Relaxed structures from a DFT study of a Si vacancy near the interface of HfO2/SiO2 on Si(110)

They can include metastable forms and reference structures, such as a clean host or a free molecule. Learned potentials proposed many of the starting structures, and made any amorphous part.

A periodic cell (H8Hf68O260Si243, charge -2), relaxed in HSE06:
579
Lattice="10.8885 11.549 0 -10.8885 11.549 0 -0.6497 0.8591 35.8661" pbc="T T T"
Si 2.393 5.858 0.189
Si 2.398 17.404 0.198
Si -2.876 5.999 0.302
Si 1.164 7.909 0.332
Si -4.184 7.975 0.284
Si 6.713 7.974 0.273
Si -8.343 9.861 0.268
Si 2.537 9.86 0.253
Si 7.904 10.038 0.341
Si -2.87 17.545 0.308
Si 1.173 19.457 0.338
Si -2.991 10.038 0.353
Si -4.13 15.511 0.373
Si 6.759 15.509 0.371
Si -4.394 11.93 0.537
Si 6.497 11.929 0.521
Si -2.786 13.597 0.534
Si 8.107 13.596 0.526
Si -8.302 13.685 0.483
Si 2.586 13.686 0.479
Si 1.108 3.942 0.553
Si -9.656 11.772 0.58
Si 1.229 11.775 0.569
Si 1.108 15.491 0.554
Si 3.921 5.964 2.09
Si 3.923 17.511 2.103
Si -5.589 7.907 2.204
Si 5.3 7.908 2.189
Si -7.007 9.798 2.243
Si 3.88 9.797 2.222
Si -1.559 5.976 2.29
Si -0.178 7.915 2.292
Si -1.567 9.854 2.28
Si -5.545 15.616 2.287
Si 5.347 15.615 2.291
Si -1.555 17.531 2.294
Si -0.169 19.468 2.298
Si -1.561 21.405 2.27
Si -1.454 2.096 2.426
Si -5.715 11.755 2.41
Si 5.173 11.753 2.39
Si -1.455 13.648 2.433
Si -6.965 13.726 2.394
Si 3.925 13.726 2.386
Si -0.121 0.171 2.472
Si -0.197 4.055 2.456
Si -0.127 11.72 2.459
Si -0.199 15.607 2.457
Si 2.583 5.986 4.117
Si 2.587 17.538 4.132
Si -2.891 5.99 4.223
Si -4.277 7.89 4.178
Si 1.178 7.888 4.212
Si 6.609 7.898 4.166
Si -8.326 9.797 4.218
Si -2.905 9.809 4.218
Si 2.557 9.791 4.196
Si 7.991 9.811 4.208
Si -4.257 11.736 4.25
Si 6.632 11.734 4.226
Si -4.238 15.624 4.237
Si 6.651 15.616 4.246
Si -2.892 17.55 4.22
Si 1.185 19.442 4.223
Si 1.199 4.088 4.317
Si -9.65 11.734 4.336
Si 1.24 11.734 4.313
Si -8.354 13.706 4.285
Si -2.914 13.671 4.265
Si 2.533 13.71 4.274
Si 7.979 13.666 4.259
Si 1.201 15.642 4.314
Si 3.905 5.979 6.094
Si -5.613 7.891 6.113
Si -0.17 7.883 6.145
Si 5.272 7.893 6.101
Si -6.959 9.812 6.146
Si -1.54 9.808 6.147
Si 3.923 9.813 6.119
Si 5.266 11.75 6.122
Si -5.614 15.61 6.142
Si -1.54 17.546 6.146
Si 3.91 17.527 6.113
Si -1.532 21.367 6.139
Si -1.534 2.124 6.179
Si -0.176 4.06 6.225
Si -1.545 5.977 6.154
Si -5.618 11.749 6.154
Si -0.181 11.744 6.163
Si 10.721 11.745 6.2
Si -6.966 13.685 6.176
Si -1.53 13.684 6.18
Si 3.924 13.69 6.16
Si -0.181 15.627 6.219
Si 5.283 15.612 6.162
Si -0.152 19.448 6.162
Si -4.29 7.885 8.049
Si 1.205 7.889 8.048
Si 6.616 7.91 8.023
Si 2.548 9.812 8.04
Si 1.213 11.75 8.03
Si 6.621 11.764 8.024
Si -2.911 17.539 8.048
Si -2.91 5.978 8.066
Si 2.556 5.952 8.054
Si -8.307 9.832 8.084
Si -2.925 9.807 8.064
Si 7.979 9.83 8.054
Si -9.682 11.737 8.093
Si -4.261 11.754 8.066
Si -8.328 13.668 8.094
Si -2.897 13.684 8.104
Si 2.547 13.7 8.069
Si 8.007 13.676 8.113
Si -4.262 15.604 8.068
Si 1.191 15.616 8.135
Si 6.63 15.592 8.098
Si 2.577 17.518 8.088
Si 1.227 19.461 8.074
Si 1.187 4.035 8.152
Si -1.483 5.977 9.931
Si 5.235 7.899 9.927
Si -0.201 11.734 9.871
Si 5.19 11.764 9.88
Si -1.48 17.572 9.906
Si -1.51 2.065 10.035
Si 3.925 5.943 9.994
Si -5.665 7.896 9.966
Si -0.154 7.907 9.961
Si -1.542 9.814 9.969
Si 3.877 9.826 9.985
Si -11.003 11.735 10.007
Si -5.634 11.755 9.967
Si -1.488 13.684 10.008
Si 3.866 13.714 10.009
Si -5.607 15.562 10.003
Si -0.155 19.503 9.968
Si -1.535 21.416 9.964
Si -0.19 4.033 10.079
Si -7.004 9.841 10.066
Si -7.028 13.667 10.058
Si -0.174 15.64 10.067
Si 5.335 15.568 10.077
Si 3.909 17.479 10.069
Si 6.6 11.796 11.692
Si -2.824 5.932 11.82
Si -4.199 7.837 11.782
Si 6.674 7.891 11.762
Si -4.226 11.765 11.834
Si 1.12 11.752 11.753
Si -4.042 15.58 11.787
Si -2.828 17.566 11.782
Si 2.555 5.95 11.929
Si 1.25 7.879 11.85
Si -2.883 9.804 11.915
Si 2.52 9.86 11.942
Si 7.94 9.87 11.856
Si -8.595 13.603 11.865
Si 2.365 13.74 11.864
Si 6.951 15.409 11.86
Si 1.206 19.514 11.892
Si -8.452 9.968 11.967
Si -2.796 13.61 11.961
Si 2.497 17.551 12.013
Si 1.114 4.066 12.063
Si -10.019 11.732 12.123
Si 8.225 13.399 12.069
Si 1.025 15.653 12.119
Si 5.183 11.977 13.521
Si -5.532 15.639 13.502
Si 5.406 15.633 13.528
Si -5.746 11.984 13.578
Si -7.076 13.889 13.556
Si 3.856 13.88 13.604
Si -0.085 7.8 13.745
Si -5.547 8.018 13.659
Si 5.336 7.976 13.656
Si -6.839 9.936 13.709
Si 4.106 9.935 13.714
Si -0.154 11.732 13.692
Si -0.25 19.689 13.705
Si -1.572 5.97 13.789
Si 4.047 5.988 13.757
Si -1.422 9.697 13.802
Si 4.074 17.538 13.787
Si -1.622 17.719 13.769
Si -1.633 21.656 13.822
Si -0.246 4.056 14.082
Si -1.665 13.514 14.084
Si -0.471 15.662 14.109
O -0.946 2.622 14.241
Si 9.508 12.56 14.42
O 1.197 11.807 14.686
H 6.055 12.222 14.672
H -5.015 12.241 14.822
H -2.521 6.167 14.923
O -4.562 8.357 14.934
H -2.633 17.824 14.859
O 6.246 8.201 15.007
O 0.835 7.865 15.144
O -7.607 14.326 15.096
O 3.306 14.309 15.138
O 0.625 19.639 15.129
O -2.153 9.328 15.246
O -5.271 15.502 15.175
O 5.638 15.504 15.208
O -2.316 20.965 15.222
O 3.494 5.469 15.259
O 3.802 9.751 15.334
O 3.511 17.007 15.281
O -0.014 0.669 15.38
O -7.051 9.766 15.351
O -2.632 13.067 15.381
O 8.236 12.667 15.51
O 0.426 4.408 15.572
O 0.232 15.838 15.625
Si -6.798 15.574 15.806
Si 4.115 15.571 15.837
Si -3.636 9.248 15.889
Si 7.146 9.157 15.935
O -4.026 10.813 16.084
O 6.554 10.654 16.194
Si 1.222 11.524 16.26
Si -10.18 11.287 16.431
O 0.393 10.15 16.475
Si 0.713 20.523 16.464
Si 0.926 8.62 16.552
O -8.543 11.453 16.571
Si -3.261 12.159 16.586
Si 7.449 11.919 16.698
Si -7.665 10.088 16.782
Si 3.435 9.92 16.87
O 2.666 11.348 16.952
O 0.501 12.727 16.998
Si 0.006 4.359 17.111
O 2.204 20.409 17.129
O 2.424 8.676 17.16
Si -0.09 16.102 17.169
O -3.728 8.513 17.316
O -1.397 5.138 17.416
O 7.177 8.416 17.36
O -6.864 15.455 17.405
O 4.045 15.469 17.436
O -1.415 17.02 17.383
O -4.344 12.981 17.497
O -0.193 2.834 17.627
O -2.092 11.67 17.606
O 6.463 12.884 17.58
O -0.301 19.989 17.604
O 0.005 7.928 17.659
O 8.552 11.359 17.738
O 1.137 16.83 17.94
O 1.125 5.073 18.043
O -6.615 10.145 18.024
O -10.636 11.786 17.963
O -0.439 14.773 18.021
O 4.504 9.913 18.088
Si 0.473 13.508 18.382
Si 0.466 1.739 18.578
O -3.786 5.833 18.614
Si -2.198 5.659 18.69
Si -2.21 17.352 18.723
O -3.798 17.452 18.664
O 1.92 13.891 19.016
O -1.875 7.258 19.092
Hf -4 7.907 19.124
Si 6.507 13.334 19.136
Si -4.349 13.354 19.077
O -8.925 13.658 19.064
Si -0.384 7.943 19.204
O -1.876 18.917 19.203
Hf -4.015 19.52 19.204
Si -0.43 19.697 19.16
O -3.566 14.719 19.319
O 7.292 14.71 19.326
Hf -7.211 15.228 19.319
Hf 3.638 15.292 19.341
Hf -1.741 11.112 19.437
Hf 9.229 11.222 19.533
Si 1.3 17.233 19.521
Si 1.256 5.459 19.625
O -6.08 8.04 19.595
Si 4.219 9.475 19.635
Si -6.689 9.609 19.567
O -0.107 12.575 19.612
O 4.767 7.901 19.659
O -5.855 13.599 19.738
O -3.148 9.598 19.836
O 4.999 13.616 19.775
O 2.884 17.213 19.804
O 0.688 18.718 19.759
O 2.836 5.539 19.878
O -0.494 9.394 19.916
O 7.744 9.641 19.922
O -3.578 12.17 19.92
O -0.301 1.386 20
O 0.569 6.894 19.976
O 7.29 12.202 20.043
O -1.872 4.932 20.103
O 2.732 9.79 20.125
O -1.892 16.555 20.095
O -0.507 21.047 20.054
O -8.154 9.852 20.174
O -5.855 16.323 20.432
O 0.592 4.265 20.486
O 0.583 16.155 20.466
O 5.017 16.34 20.49
O -5.645 10.292 20.588
Hf -3.897 4.551 20.713
O 5.239 10.118 20.71
Hf -3.881 16.109 20.688
O -4.204 6.723 20.973
Hf 1.625 12.985 21.043
O -4.217 18.263 21.021
O -7.848 14.522 21.14
O 2.988 14.502 21.125
Hf -9.281 13.09 21.171
Hf 4.458 6.612 21.37
Hf 4.473 18.229 21.351
Hf -3.969 10.782 21.525
O -1.837 11.294 21.48
Hf 6.93 10.742 21.578
O 9.027 11.244 21.592
O 3.184 12.016 21.775
Hf -0.796 4.557 21.927
O -7.718 12.073 21.909
Hf -0.786 16.36 21.932
O 3.068 7.945 22.006
O 0.726 11.184 21.953
O -10.154 11.258 22.033
Hf -6.275 13.65 21.993
Hf 4.59 13.644 21.953
O -4.492 14.625 22.045
O 3.096 19.543 22.019
O -1.356 7.507 22.07
Hf 2.479 9.979 22.127
O 6.384 14.62 22.066
O -1.349 18.891 22.113
Hf -0.899 9.465 22.207
Hf -8.41 10.033 22.155
Hf -0.934 20.928 22.249
O -2.792 5.042 22.492
O -2.848 16.575 22.53
O -3.124 9.237 22.556
O -5.196 11.996 22.62
O 5.659 12.005 22.623
O -3.084 20.709 22.614
O -1.495 2.825 22.743
O -1.389 14.529 22.694
O 3.386 5.562 22.78
Hf -3.15 7.138 22.77
O 1.032 13.682 22.796
O 3.437 17.161 22.77
Hf -3.201 18.645 22.831
O 0.978 2.258 22.893
O 0.474 5.556 22.948
O 0.939 8.781 22.942
O 0.938 20.336 22.933
O 0.582 17.12 23.031
O -5.274 7.422 23.068
O 5.576 7.38 23.103
Hf -0.758 12.471 23.206
Hf 10.13 12.397 23.256
Hf 1.762 6.963 23.424
Hf 1.818 18.562 23.459
O -7.123 14.445 23.734
Hf -3.283 14.526 23.722
O 3.752 14.455 23.702
O -7.077 10.015 23.758
O 3.769 10.005 23.753
O -2.639 12.614 23.829
Hf 7.546 14.401 23.765
O -1.119 10.529 23.868
O 8.22 12.468 23.941
O -1.084 22.007 23.911
O 5.978 16.222 24.446
O -4.91 16.253 24.455
Hf -6.878 16.394 24.522
Hf 4.015 16.389 24.501
Hf -5.978 8.493 24.603
Hf 4.858 8.475 24.614
O 6.264 10.105 24.627
Hf -5.896 11.682 24.568
Hf 4.951 11.654 24.556
O -2.567 6.731 24.73
O -4.586 10.126 24.653
Hf 1.907 13.855 24.71
O 3.309 7.095 24.82
O -4.824 13.433 24.785
O 6.028 13.402 24.816
Hf -8.964 13.838 24.763
O -2.555 18.252 24.766
O 3.358 18.673 24.839
O -10.662 12.656 25.02
O 0.183 12.725 24.989
O 3.117 12.332 25.235
O 2.089 4.275 25.269
O 0.676 6.775 25.347
O -7.732 12.317 25.271
O 2.097 15.832 25.259
Hf -2.602 10.508 25.41
Hf 8.27 10.541 25.408
O 0.704 18.377 25.38
O -2.953 3.496 25.646
O -2.938 15.087 25.651
Hf -3.743 5.436 25.993
O -5.013 7.079 25.994
O -1.168 9.195 25.97
Hf -3.747 16.998 26.03
O -5.037 18.638 26.002
O -1.232 20.732 26.014
Hf -1.094 7.315 26.094
Hf -1.089 18.866 26.129
O -2.003 12.018 26.445
O 8.921 12 26.491
O -6.366 9.232 26.59
O 4.476 9.218 26.589
O -5.603 11.809 26.635
O 5.21 11.794 26.625
O 3.899 16.961 26.647
O 3.893 5.41 26.653
Hf -4.436 13.893 26.726
Hf 1.753 5.668 26.797
Hf 6.425 13.887 26.752
Hf 1.761 17.225 26.795
O -9.273 13.595 26.896
O 1.594 13.606 26.87
Hf -0.104 12.083 27.024
O -3.498 9.82 27.09
O 7.336 9.887 27.083
Hf -10.97 12.059 27.06
O -6.474 14.106 27.207
O 4.402 14.108 27.222
O -2.297 6.114 27.302
O -2.311 17.689 27.345
Hf -6.428 7.342 27.445
O -9.138 10.826 27.386
O 1.718 10.84 27.356
Hf -7.618 12.342 27.414
Hf 3.234 12.352 27.396
O -4.66 15.819 27.413
O 6.231 15.819 27.405
Hf 4.443 7.332 27.461
O 0.15 4.669 27.575
O 2.429 7.538 27.599
O 0.144 16.237 27.568
O 2.449 19.089 27.609
Hf -5.154 10.202 27.906
Hf 5.679 10.207 27.904
O -0.143 7.421 27.968
O -0.13 18.972 28
Hf 1.101 9.041 28.254
Hf 1.127 20.583 28.282
Hf -6.484 15.728 28.427
Hf 4.398 15.749 28.421
O -0.411 1.76 28.486
O 2.464 4.551 28.471
O -0.503 10.467 28.474
O 6.835 13.133 28.498
O -4.042 13.195 28.506
O -0.435 13.32 28.453
O 2.457 16.104 28.468
O -0.481 22.001 28.501
Hf 1.047 3.044 28.712
Hf 1.03 14.602 28.687
O -5.553 8.509 28.933
O 5.323 8.503 28.932
Hf -1.119 5.676 28.969
O -6.579 11.435 29.013
O 4.262 11.437 29.006
Hf -1.118 17.232 28.99
O -5.989 17.61 29.032
O 4.904 17.623 29.022
O -8.246 13.376 29.271
O 2.61 13.379 29.26
O -2.634 4.625 29.721
O -2.841 11.3 29.665
O 8.073 11.29 29.709
O -2.634 16.178 29.737
Si -1.372 10.657 29.838
Si -1.346 22.201 29.867
Si -3.568 12.717 29.958
Si 7.312 12.692 29.965
O 0.193 4.351 30.132
O 1.73 8.955 30.059
O 0.191 15.888 30.134
O 1.756 20.506 30.084
O -6.208 14.845 30.329
O 4.671 14.846 30.318
O -1.651 9.194 30.361
O -1.614 20.738 30.398
O -1.167 6.755 30.628
Hf -5.533 7.235 30.631
Hf 5.356 7.228 30.632
Hf -6.775 12.685 30.593
Hf 4.089 12.692 30.58
O -2.543 13.749 30.632
O 8.318 13.748 30.626
O -1.169 18.295 30.656
O -0.47 11.51 30.863
O 6.015 12.449 30.887
O -4.849 12.469 30.899
O -0.432 23.054 30.881
O -3.67 7.579 31.019
O -3.67 19.146 31.012
Si -2.724 3.749 31.065
Si -2.714 15.296 31.076
Si -2.107 7.916 31.206
Si -2.107 19.463 31.225
O -6.893 8.403 31.394
O 3.975 8.389 31.368
Si 2.383 8.488 31.482
Si 2.403 20.042 31.509
O 0.431 2.332 31.642
Si 0.047 3.911 31.703
O 0.422 13.872 31.655
Si 0.052 15.454 31.708
Si -5.693 15.597 31.725
Si 5.184 15.602 31.714
O -6.039 17.147 31.707
O 4.831 17.15 31.692
O 1.775 7.05 31.91
O -4.097 15.447 31.884
O 6.781 15.462 31.87
O 1.8 18.601 31.925
O -1.506 4.089 32.1
O -7.575 11.776 32.134
O 3.284 11.786 32.12
Si -11.092 12.463 32.143
Si -0.23 12.455 32.135
O -1.497 15.641 32.112
O 1.988 9.524 32.641
O 1.096 4.672 32.661
O 1.106 16.219 32.659
O 1.996 21.077 32.665
O -1.91 8.321 32.758
O -6.46 14.667 32.831
O 4.423 14.673 32.824
O -1.93 19.857 32.782
O -1.612 12.659 32.94
O 9.3 12.667 32.94
Si 2.274 11.031 33.134
O -10.001 11.814 33.12
O 0.854 11.787 33.105
Si 1.276 6.207 33.184
Si -8.592 11.036 33.152
Si 1.288 17.752 33.191
O -0.197 6.619 33.668
O -0.184 18.171 33.667
Si -1.321 7.677 34.094
Si -1.313 19.217 34.107
O 2.259 6.426 34.471
Si -1.929 12.7 34.518
Si 8.966 12.7 34.515
Si -6.529 14.619 34.463
Si 4.358 14.619 34.456
O 2.267 17.965 34.483
O -8.137 10.934 34.713
O 2.735 10.93 34.694
O -2.481 6.893 34.895
H 5.172 8.798 34.94
O -2.716 11.334 34.91
O 8.17 11.335 34.893
O -2.743 14.041 34.938
O 8.152 14.043 34.929
O -8.07 14.625 34.943
O 2.818 14.621 34.939
O -2.46 18.421 34.914
H -5.729 8.803 34.954
O -0.634 8.828 34.997
O 5.046 13.249 34.992
O -5.847 13.25 35.01
O -5.766 15.966 34.962
O 5.119 15.964 34.962
O -0.627 20.373 35.005
O -0.51 1.237 35.249
O -0.507 12.799 35.234
H -0.48 4.626 35.276
H -0.479 16.18 35.277
